Computed values

When the recoil ejection of Cl from the surface of Si(110), with one H on each top Si atom, then modified (added HCl: 4.8 per nm²) (kick along the outward normal to the Cl atom, which has 1 Cl-Si bond to the surface and is outermost, 1.25 nm² cell at 0 K) is calculated with r2SCAN molecular dynamics (remark: not checked against measurements), the estimated asymptotic outward kinetic energy of Cl(SiH$_{2}$) for an initial recoil energy of 4.766 eV is 0.02 eV, the estimated asymptotic outward kinetic energy of Cl(SiH$_{2}$) for an initial recoil energy of 5.028 eV is 0.25 eV, the estimated asymptotic outward kinetic energy of Cl(SiH$_{2}$) for an initial recoil energy of 5.596 eV is 0.45 eV and the outward E$_{kin}$ of Cl after escape (estimate for 6.945 eV recoil) is 0.63 eV.

We ran optB88-vdW//rev-vdW-DF2 on the reaction SiCl$_{3}$OCH(CH$_{2}$N(CH$_{3}$)$_{2}$)(CH$_{3}$)* → dmap* + SiCl$_{3}$* on Ni/Si-terminated NiSi(010) (axes b < a < c) (dmap: 1-dimethylamino-2-propoxide) (remark: the same calculation in rev-vdW-DF2 missed its lab check; the surface itself rearranges; it probably has a faster way to split; only an estimate, as no saddle converged) and found that its transition-state energy relative to the adsorbed reactant is 0.95 eV and its apparent activation barrier, referenced to the gas-phase reactant is -0.51 eV.

We ran PBE0-D3(BJ)/SMD//B3LYP-D4 with 12 explicit outer waters on the reaction [Ga(C$_{3}$H$_{4}$N$_{2}$)$_{2}$(H$_{2}$O)$_{4}$]³⁺ + C$_{3}$H$_{4}$N$_{2}$ ⇌ [Ga(C$_{3}$H$_{4}$N$_{2}$)$_{3}$(H$_{2}$O)$_{3}$]³⁺ + H$_{2}$O in aqueous solution (ligand, in any protonation state: imidazole) (remark: the same calculation in ωB97M-V/SMD missed its lab check; the method's mean absolute error on like measurements is 3.3 log units) and found that its log10 of the complex formation constant at 25 °C is 4.2.

We ran DFT-r2SCAN on interstitial gold (Au$_{\mathrm{i}}$) diffusion in V$_{2}$AlC (vanadium aluminium carbide) (P6$_{3}$/mmc) and found that its magnetic moment of Au at the transition state is 0 μB, its transition-state relaxation volume is 20.7 Å3, its minimum Au-Al distance at the transition state is 2.27 Å and its minimum Au-V distance at the transition state is 2.54 Å.

We ran r2SCAN+rVV10 on the reaction La-O + HCl → La-Cl + H-O of one molecule with one La-O bond in glassy La$_{2}$Si$_{2}$O$_{7}$ (at one 2.64 Å bond picked as typical, with the attacked La bonded to 8 O, and the leaving O to 1 Si and 3 La at angles of 94°, 98° and 113° to the bond, in the product) (remark: a learned potential made the glass; other bonds change too; the molecule falls apart with no barrier; the attacked bond doesn't fully break) and found that its La(attacked)–O(leaving) distance is 2.75 Å, its distance between the attacked La and the Cl of the molecule is 2.82 Å, its r(Cl_mol···H_transferred) is 3.81 Å and its distance between the leaving O and the transferred H is 1.05 Å.

When the band of the C-H stretch of CH bonded to two C and O (2 modes per cell) at the reacting site after the step O-SiMe3* + [AlMe2(OiPr)]2 → O-Al2Me3(OiPr)2* + SiMe4 (earlier: SiMe3(NMe2) binds at O-H and loses NMe2 as HNMe2) on α-cristobalite SiO2(101) with 4.9 single silanols per nm² (1.6 nm² cell) is calculated with DFT-PBEsol (remark: such values missed their lab check in r2SCAN+rVV10; the product may have lower forms), the intensity-weighted harmonic frequency ΣI_iω_i/ΣI_i is 2943 cm⁻¹.

When P63mc GaN containing 2.7×10²¹ cm⁻³ of Zr_Ga substitutional defects (6.25% of Ga sites) (periodic array of neutral dopants, at the undoped r2SCAN lattice, no spin-orbit coupling) is calculated with TASK on r2SCAN geometries (remark: the same calculation in HSE06 missed its lab check; dopant states pin the Fermi level, so the carrier count is an estimate), the conductivity effective mass along c (pristine host, rigid-band model, same electron density) is 0.448 m₀ and the in-plane (⊥ c) electron optical mass for the rigid-band host at equal carrier concentration is 0.509 m₀.

When a molybdenum substitutional on silicon (Mo$_{\mathrm{Si}}$) in 4H-carborundum (P6$_{3}$mc) (4H polytype, charge +1, spin 1/2, on the quasi-cubic site of Si, about Cs symmetry, nucleus: C with 4 Si at 1.87 to 1.89 Å, 4.37 Å from the atom with the most spin, mean of 2 alike) is calculated with DFT-HSE06, the ¹³C hyperfine tensor eigenvalue with the smallest absolute value is 1.83 MHz, the ¹³C hyperfine tensor eigenvalue with the second-largest absolute value is 1.88 MHz, the A(¹³C) principal value (largest in magnitude) is 2.99 MHz and the core spin-polarisation contribution to the ¹³C Fermi contact term is -0.14 MHz.

When a silver substitutional on silicon (Ag$_{\mathrm{Si}}$) in zinc-blende SiGe (F-43m) (an ordered alloy, charge 0, spin 1/2, about Cs symmetry, nucleus: Ge with 3 Si at 2.36 to 2.38 Å and 1 Ag at 2.47 Å, 4.09 Å from the atom with the most spin) is calculated with r2SCAN on HSE06 geometries (remark: not the lowest state that a search found; not HSE06's ground state; may be spin-contaminated; sensitive to the k-mesh), the atomic spin population (Voronoi partitioning) is 0.132 electrons.

When aqueous [Pb(C6H4O7)(H2O)]²⁻ (distorted seesaw, singlet, ligand bound by 1 alcohol O and 2 carboxyl O; ligand, in any protonation state: citrate) is calculated with B3LYP-D4/C-PCM with no outer waters, the r(O–H) for the most positive H is 0.969 Å, the E$_{ZPE}$ is 336.1 kJ/mol and the coordination number of the Pb center is 4.

When the band of the symmetric N-C stretch of CH3 bonded to N (the higher in wavenumber of 2 such; 3 modes per cell) at the reacting site after the step Hf(NMe2)4 → Hf(NMe2)3* + NMe2* on clean (100) face of germanium with p(2×2)-ordered buckled dimers (1.3 nm² cell) is calculated with DFT-PBEsol (remark: not checked against measurements; another conformer than in r2SCAN+rVV10; the product may have lower forms), the IR band intensity per simulation cell (electric field along the surface normal) is 41 km/mol.

When an O atom (neighbours Ga at 2.03 Å (which has 6 O), In at 2.06 Å (6 O), In at 2.14 Å (6 O), In at 2.65 Å (6 O)) in amorphous In-Ga oxide (In:Ga = 2:1) (defect-free, quenched sample 3, 1 eV broadening, energy scale calibrated to ZnO's measured peak) is calculated with r2SCAN with a full core hole (remark: such values missed their lab check; a learned potential made the glass), the O K-edge absorption threshold (taken at a cross-section of 0.25 Mb) is 531.47 eV, the absorption-weighted mean photon energy ⟨E⟩ at the O K edge from 528 to 548 eV is 538.27 eV, the energy of the 1st of 3 peaks in the oxygen K-edge X-ray absorption spectrum is 533.2 eV, the O K-edge XAS peak position (peak 2 of 3) is 535.4 eV and the O K-edge absorption peak energy (3rd of 3 peaks) is 537.5 eV.